DFT results

Within GFN1-xTB (tight binding), LiCu3Cl4 in #121 is found to have a stiffness matrix element C44 of 17.22 GPa, a highest phonon frequency at q = 0 for the cell used in the calculation of 335.9 cm⁻¹, a ν_VRH of 0.387, a longitudinal wave speed c_L in a polycrystal of 4.271 km/s, a transverse elastic wave velocity in the polycrystal of 1.833 km/s and a Debye temperature Θ_D from the average sound velocity of 226.6 K.
MnFe5CoNi5 in P4mm was studied in SevenNet-0 (machine-learned potential), where its stiffness matrix element C44 equals 90.00 GPa and its ν_VRH equals 0.336.
Ti4ZnN3 in #194 was studied in GFN1-xTB (tight binding), where its stiffness matrix element C44 equals 78.64 GPa and its ν_VRH equals 0.281.
Within rigid-ion Morse (force field), zirconium orthogermanate in #141 is found to have a stiffness matrix element C44 of 46.80 GPa, a highest phonon frequency at q = 0 for the cell used in the calculation of 1042 cm⁻¹, a ν_VRH of 0.358, a longitudinal wave speed c_L in a polycrystal of 7.879 km/s, a transverse elastic wave velocity in the polycrystal of 3.708 km/s and a Debye temperature Θ_D from the average sound velocity of 545.5 K.
Nb5Mn in #123 was studied in MACE-MPA-0 (machine-learned potential), where its stiffness matrix element C44 equals 15.79 GPa, its ν_VRH equals 0.421, its longitudinal wave speed c_L in a polycrystal equals 5.113 km/s, its transverse elastic wave velocity in the polycrystal equals 1.886 km/s and its Debye temperature Θ_D from the average sound velocity equals 248.0 K.
LaAuPH in #156 was studied in DFT (r2SCAN), where its stiffness matrix element C44 equals 53.61 GPa, its ν_VRH equals 0.259, its longitudinal wave speed c_L in a polycrystal equals 4.230 km/s, its transverse elastic wave velocity in the polycrystal equals 2.412 km/s and its Debye temperature Θ_D from the average sound velocity equals 305.7 K.
Within MACE-MPA-0 (machine-learned potential), Sn4Se5 in #87 is found to have a stiffness matrix element C44 of 10.92 GPa, a highest phonon frequency at q = 0 for the cell used in the calculation of 128.1 cm⁻¹, a ν_VRH of 0.299, a longitudinal wave speed c_L in a polycrystal of 3.196 km/s, a transverse elastic wave velocity in the polycrystal of 1.711 km/s and a Debye temperature Θ_D from the average sound velocity of 187.7 K.
Within MACE-MPA-0 (machine-learned potential), Zr2Ta2Rh in #139 is found to have a stiffness matrix element C44 of 46.35 GPa, a ν_VRH of 0.365, a longitudinal wave speed c_L in a polycrystal of 4.441 km/s, a transverse elastic wave velocity in the polycrystal of 2.045 km/s and a Debye temperature Θ_D from the average sound velocity of 258.0 K.
Within SevenNet-l3i5 (machine-learned potential), NbCo3 in #166 is found to have a stiffness matrix element C44 of 51.90 GPa, a ν_VRH of 0.378, a longitudinal wave speed c_L in a polycrystal of 5.714 km/s, a transverse elastic wave velocity in the polycrystal of 2.533 km/s and a Debye temperature Θ_D from the average sound velocity of 370.6 K.
Within PET-OMat-S (machine-learned potential), AuAg4 in #139 is found to have a stiffness matrix element C44 of 33.85 GPa, a ν_VRH of 0.394, a longitudinal wave speed c_L in a polycrystal of 3.260 km/s, a transverse elastic wave velocity in the polycrystal of 1.365 km/s and a Debye temperature Θ_D from the average sound velocity of 175.9 K.
Within hybrid DFT (HSE06), Al2Te5 in #87 is found to have a stiffness matrix element C44 of 15.52 GPa, a ν_VRH of 0.091, a longitudinal wave speed c_L in a polycrystal of 2.732 km/s, a transverse elastic wave velocity in the polycrystal of 1.832 km/s and a Debye temperature Θ_D from the average sound velocity of 186.3 K.
Within SevenNet-0 (machine-learned potential), YZnAsO in #166 is found to have a stiffness matrix element C44 of 27.01 GPa, a ν_VRH of 0.331, a longitudinal wave speed c_L in a polycrystal of 4.665 km/s, a transverse elastic wave velocity in the polycrystal of 2.347 km/s and a Debye temperature Θ_D from the average sound velocity of 300.0 K.
Zr2Pd3NiAl2 in P3m1 was studied in MACE-MPA-0 (machine-learned potential), where its stiffness matrix element C44 equals 53.22 GPa, its ν_VRH equals 0.323, its longitudinal wave speed c_L in a polycrystal equals 5.347 km/s, its transverse elastic wave velocity in the polycrystal equals 2.734 km/s and its Debye temperature Θ_D from the average sound velocity equals 356.3 K.
Within SevenNet-0 (machine-learned potential), MnFe4Co2 in #160 is found to have a stiffness matrix element C44 of 43.21 GPa and a ν_VRH of 0.300.
PdAsO4 in #109 was studied in SevenNet-0 (machine-learned potential), where its stiffness matrix element C44 equals 50.14 GPa, its ν_VRH equals 0.348, its longitudinal wave speed c_L in a polycrystal equals 6.023 km/s, its transverse elastic wave velocity in the polycrystal equals 2.910 km/s and its Debye temperature Θ_D from the average sound velocity equals 441.1 K.
V4W in #166 was studied in PET-OMat-S (machine-learned potential), where its stiffness matrix element C44 equals 43.57 GPa, its ν_VRH equals 0.423, its longitudinal wave speed c_L in a polycrystal equals 4.998 km/s, its transverse elastic wave velocity in the polycrystal equals 1.828 km/s and its Debye temperature Θ_D from the average sound velocity equals 256.5 K.